orthorhombic TaV3Co2 (space group Fmm2) / PBEsol / formation energy from the elements: -0.12 eV atom⁻¹
Ge2Si (space group P21) / PBEsol / formation energy from the elements: 0.13 eV atom⁻¹
Ru5Ni (space group R32) / HSE06 (remark: doubtful: it includes the strain energy of another functional's geometry) / formation energy from the elements: 0.13 eV atom⁻¹
orthorhombic MgZnAl4O8 (space group Amm2) / PBEsol / formation energy from the elements: -2.79 eV atom⁻¹